r2SCAN+U+rVV10 predicts that the (100) facet of lithium molybdate [Fd-3m, cubic] has an ionization potential of 7.68 eV.
DFT (PBEsol) gives Sc8C5F3 [P-4m2, tetragonal] a bulk modulus of 132 GPa.
r2SCAN+rVV10 predicts that α-Ti(HPO4)2·H2O has a magnetic moment of 0.00 μB/atom.
r2SCAN+rVV10 gives the (0001) facet of Mg2SnI6 [R3m, rhombohedral] a surface energy of 0.10 J/m2.
an estimate of Ce³⁺'s light (r2SCAN+U ΔSCF and a learned potential's force constants) predicts that Rb2CaMgH6 [P4/mmm] has an estimated Stokes shift of Ce³⁺ of 0.26 eV and an estimated width of each of Ce³⁺'s two emission bands at 300 K of 322 meV.
r2SCAN meta-GGA predicts that Bi3Ga5O12 [Ia-3d] has a magnetic moment of 0.00 μB/atom.
the study of a defect (r2SCAN+rVV10, against HSE06's band edges) predicts that the In_Sn defect in PbSn2I6 [P-31m, trigonal] has a defect's formation energy in mid-gap, under the growth that favours it of 0.27 eV.
r2SCAN meta-GGA gives AgZn2AlTe4 [Pmn21, orthorhombic] a magnetic moment of 0.00 μB/atom.
DD-r2SCANH with spin-orbit coupling predicts that CuZnScS3 [R3m] has a computed band gap of 2.03 eV.
r2SCAN meta-GGA predicts that half-Heusler LiGaSn has a magnetic moment of 0.00 μB/atom.
an optimally tuned hybrid (PBE-based, with a spin-orbit correction) gives La3CuSnSe7 [P63] a computed excess of the least direct gap over the band gap, by the optimally tuned hybrid of 0.08 eV.
r2SCAN meta-GGA gives Hf2ZnGeSb2 [P-4m2, tetragonal] a bulk modulus of 98 GPa.
r2SCAN meta-GGA gives the (010) facet of Y5Rh4 [Pnma, orthorhombic] a surface energy of 1.15 J/m2.
r2SCAN meta-GGA gives Ba4Sn2RuO10 [I4/mmm] a bulk modulus of 136 GPa.
PBE0 predicts that Na2AcF5 [Cmcm, orthorhombic] has a computed least direct gap of 9.03 eV, a computed band gap with spin-orbit coupling of 8.86 eV, a density of 4.91 g/cm³ and an energy above competing phases of 108 meV/atom.
HSE06 hybrid DFT gives BaPdSe [P213, cubic] a computed band gap of 1.17 eV.
r2SCAN meta-GGA predicts that Zr6GeSi [Amm2, orthorhombic] has a volume of 21.1 Å³/atom.
r2SCAN meta-GGA gives the (211) surface of Ca3AuN [Pm-3m] a work function of 2.48 eV.
DFT (PBEsol) gives RbMg6(BF4)F12 [C2/m, monoclinic] a shear modulus of 20 GPa and a Young's modulus of 51 GPa.
r2SCAN+U gives MgNiMnO4 [Imma, orthorhombic] a largest atomic moment of 2.63 μB, a magnetisation of 0.16 T and a lead of parallel spins over the best other order of -34.8 meV per magnetic atom.
LDA against the same mixture relaxed again predicts that Cs2Ba25Ti2O28 [P4mm, tetragonal] (compare: mixture) has an energy in LDA above the mixture of its competing phases of 23 meV per atom.
r2SCAN+DMFT at 600 K with a fixed double counting predicts that CrTi2O6 [Cmmm, orthorhombic] (double counting: fixed, kelvin: 600) has a magnetic ions' share of the states at the poorer edge of the gap by DMFT, taken as 0 if there is no gap or a wide band sets it of 0.00 %.
HSE06 hybrid DFT predicts that HfSn3F12 [P-1, triclinic] has a computed band gap of 5.25 eV.
DFT (PBEsol) predicts that BaSc5Ru4 [P4/nmm] has a shear modulus of 23 GPa and a Young's modulus of 59 GPa.
r2SCAN+rVV10 gives BaMg2Ga2N4 [P4/m, tetragonal] a bulk modulus of 131 GPa.
r2SCAN+rVV10 gives Hf21Te8Se6 [Imm2] a formation energy of -0.86 eV/atom.
r2SCAN meta-GGA predicts that Sc2O2Te [P21/m, monoclinic] has a volume of 17.1 Å³/atom.
r2SCAN+U gives Mn15O16 [Cmmm, orthorhombic] a largest atomic moment of 4.24 μB, a magnetisation of 0.10 T and a lead of parallel spins over the best other order of -56 meV per magnetic atom.
r2SCAN meta-GGA gives Ni29Al5P5 [Pmmm] (remark: the magnetic order is undecided) a largest atomic moment of 0.35 μB, a magnetisation of 0.04 T, a size of the spin polarisation at Fermi level of 28 % and a lead of parallel spins over the best other order of -1 meV per magnetic atom.
HSE06 hybrid DFT predicts that Bi2(TeO3)2IBr [P21/c, monoclinic] has a computed band gap of 3.50 eV.
the study of doping limits (r2SCAN+rVV10, against HSE06's band edges) predicts that Sr2CuH5 [Ama2] has a n-type doping limit below the conduction-band bottom of 0.37 eV.
DFT (PBEsol) predicts that Na2MgSnSe4 [I-42m] has a density of 4.34 g/cm³ and an energy above competing phases of 37 meV/atom.